{"formula": "β-Si3N4(0001) with 6.0 OH and 6.0 NH per nm², carrying the product of O-H* + Mo(C6H6)2 → O-Mo(C6H6)(C6H6·H)*", "case": "reaction Mo(C6H6)(C6H6·H)* + H2 → Mo(C6H6·H)(H2)* + C6H6 (with the co-reactant's H-H bond parted), 1.50 nm² cell, gas at 10 Pa", "xc": "transition-state theory on HSE06-D3(BJ)//r²SCAN+rVV10", "remark": "not checked against measurements; a lower path may exist; a structure isn't fully relaxed; its electronic state is in doubt; the saddle may be that of another motion; the slab has a lower form", "log10 of the net rate per site in s⁻¹ at 150 °C, ignoring competing reactions": -4.9, "log10 of the net rate per site in s⁻¹ at 250 °C, ignoring competing reactions": -3.1, "log10 of the net rate per site in s⁻¹ at 350 °C, ignoring competing reactions": -1.9, "log10 of the net rate per site in s⁻¹ at 450 °C, ignoring competing reactions": -1.0}
{"formula": "bare TaN(100) (cubic, distorted)", "case": "reaction MoCl5 → MoCl4* + Cl* at a full inhibitor layer of (dimethylamino)trimethylsilane (bound by SiMe3(NMe2) → SiC5H14N* + ½ H2; 1.9 per nm²), less one molecule per cell,, 1.54 nm² cell, gas at 10 Pa", "xc": "transition-state theory on r²SCAN+rVV10", "remark": "not checked against measurements; its electronic state is in doubt; the ideal slab's distortion is peculiar to this cell; with estimated vibrations", "Arrhenius activation energy for reaction from the adsorbed state (400 °C) [eV]": 0.79, "log10 of the first-order pre-exponential factor for reaction of the adsorbed species in s⁻¹ at 400 °C": 13.2, "log10 of the first-order rate constant for reaction of the adsorbed species, in s⁻¹, at 400 °C": 7.3, "log10(k_−1/s⁻¹) for the reverse step at 400 °C": 6.3, "log10 of forward reaction events per site per second at 400 °C, disregarding the reverse reaction": 4.1}
{"formula": "amorphous Al2O3 with 7.2 OH/nm²", "case": "reaction O-H* + MoCl5 → O-MoCl4* + HCl at a full inhibitor layer of FC6H4NH2 (bound by FC6H4NH2 + OH* → C6H5NF* + H2O; 3.6 per nm²), 1.11 nm² cell", "xc": "HSE06-D3(BJ)//r²SCAN+rVV10", "remark": "not checked against measurements; from a constrained structure, not a true saddle; one patch of a glass that a learned potential made; the slab has a lower form", "ETS relative to the separated reactants [eV]": 0.77, "transition-state destabilization by the inhibitor (positive if raised), inhibited minus uninhibited surface at their respective best sites [eV]": 2.21}
{"formula": "clean TiN(100)", "case": "reaction Ru(tmm)(CO)3 → Ru(tmm)(CO)2* + CO* (Ru(tmm)(CO)3 = tricarbonyl(trimethylenemethane)ruthenium) at a full inhibitor layer of 1,2-ethanedithiol (bound by ethanedithiol → C2H5S2* + ½ H2; 3.4 per nm²), 1.78 nm² cell", "xc": "rev-vdW-DF2//r²SCAN+rVV10", "remark": "not checked against measurements; an unconfirmed saddle; its electronic state is in doubt; the reference layer relaxed to a lower form", "ETS relative to the separated reactants [eV]": 1.35, "reaction barrier from the adsorbed state [eV]": 1.72, "transition-state destabilization by the inhibitor (positive if raised), inhibited minus uninhibited surface at their respective best sites [eV]": 1.65}
{"formula": "bare C54-phase TiSi2(001)", "case": "MoO2Cl2 adsorbed on a full inhibitor layer of aniline (bound by aniline → C6H6N* + H*; 4.5 per nm²), less one molecule per cell,, 1.57 nm² cell, gas at 10 Pa", "xc": "transition-state theory on r²SCAN+rVV10", "remark": "not checked against measurements; a ligand has nearly transferred in the adsorbed state; the slab has a lower form; with estimated vibrations", "log10 of the fractional coverage of physisorbed or chemisorbed intact molecules in equilibrium with the gas at 400 °C, not counting reactions": 0.0}
{"formula": "bare copper(111)", "case": "reaction HfCp(OMe)3 → Hf(C5H5)(OMe)2* + OMe* (HfCp(OMe)3 = (cyclopentadienyl)trimethoxohafnium) at a full inhibitor layer of acetic acid (bound by AcOH → C2H3O2* + ½ H2; 6.7 per nm²), 1.48 nm² cell", "xc": "r²SCAN+rVV10", "remark": "an unconfirmed saddle; the inhibitors move aside, over an unknown barrier", "transition-state Hf–O distance (reacting atoms) [Å]": 3.09, "transition-state O–Cu distance (reacting atoms) [Å]": 1.95}
{"formula": "disordered RuO2 layer on Ru(0001), with 3.8 OH per nm² (a model of ruthenium's native oxide)", "case": "reaction O-H* + Ta(NMe2)5 → O-Ta(NMe2)4* + HNMe2 (Ta(NMe2)5 = pentakis(dimethylamido)tantalum), 1.57 nm² cell, gas at 10 Pa", "xc": "transition-state theory on r²SCAN+rVV10", "remark": "this method missed its lab check on sticking probabilities; a structure isn't fully relaxed; one patch of a glass that a learned potential made", "log10(k_−1/s⁻¹) for the reverse step at 250 °C": 10.6, "base-10 logarithm of the reactive sticking coefficient, 250 °C": 0.0}
{"formula": "Si0.5Ge0.5(100)-2×1 surface with one chlorine atom bonded to each end of every dimer", "case": "reaction Cl* + Si3H8 → SiH3* + SiH2(SiH3)Cl, 1.22 nm² cell", "xc": "optB88-vdW//r²SCAN+rVV10", "remark": "not checked against measurements; one random arrangement of the alloy", "adsorbed-product state energy with respect to the isolated reactants [eV]": -0.89, "reaction energy from the separated reactants to the separated products [eV]": -0.63, "energy cost of desorbing the volatile by-product [eV]": 0.26}
{"formula": "bare tungsten(110)", "case": "TaCl5 adsorbed on a full inhibitor layer of butanethiol (bound by BuSH → C4H9S* + ½ H2; 6.1 per nm²), 1.48 nm² cell", "xc": "rev-vdW-DF2//r²SCAN+rVV10", "remark": "not checked against measurements", "ΔE_ads for the molecularly adsorbed state (negative = stable) [eV]": -0.60}
{"formula": "Si(100)-(2×1), with one H on each dimer atom, carrying the product of Mo(C6H6)2 → Mo(C6H6)* + C6H6", "case": "H2 adsorbed, 1.18 nm² cell", "xc": "rev-vdW-DF2//r²SCAN+rVV10", "remark": "not checked against measurements; a bond of the adsorbed molecule is much longer than in the gas; the precursor's own reaction is doubtful", "ΔE_ads for the molecularly adsorbed state (negative = stable) [eV]": -0.69}
{"formula": "(-111) facet of monoclinic HfO2 bearing 2.3 terminal and 2.3 bridging hydroxyl (OH) groups per square nanometer", "case": "reaction O-H* + Ru(tmm)(CO)3 → O-Ru(CO)3(tmm·H)* (Ru(tmm)(CO)3 = tricarbonyl(trimethylenemethane)ruthenium), 1.31 nm² cell, gas at 10 Pa", "xc": "transition-state theory on HSE06-D3(BJ)//r²SCAN+rVV10", "remark": "r2SCAN+rVV10 missed its lab check on sticking probabilities; a lower path may exist; includes a surface proton's move; the adsorbed and transition states count from slightly different forms of the surface; the product can fall back, so it assumes a further step that takes 1 s; the reference surface relaxed to a lower form; the surface rearranged as it relaxed; with estimated vibrations", "log10 of the net rate per site in s⁻¹ at 150 °C, ignoring competing reactions": -9.2, "log10 of the net rate per site in s⁻¹ at 250 °C, ignoring competing reactions": -10.3, "log10 of the net rate per site in s⁻¹ at 350 °C, ignoring competing reactions": -11.1, "log10 of the net rate per site in s⁻¹ at 450 °C, ignoring competing reactions": -11.6}
{"formula": "amorphous TiO2 with 4.1 OH/nm²", "case": "reaction Mo(C6H6)2 → Mo(C6H6)* + C6H6, 1.46 nm² cell", "xc": "rev-vdW-DF2//r²SCAN+rVV10", "remark": "r2SCAN+rVV10 missed its lab check on barriers; a lower path may exist; a spin crossing wasn't calculated; an electron probably moves on adsorption; one patch of a glass that a learned potential made; the adsorbed molecule is an ion; the saddle covers only part of the step; the saddle may be that of another motion", "reaction barrier from the adsorbed state [eV]": 1.28}